Formula	Space group	Functional	Average distance from Cs to its 2 nearest neighbors [Å]
ordered Cs₀.₅Rb₀.₅SbS₀.₅Te₁.₅	#1	DFT (r2SCAN)	3.508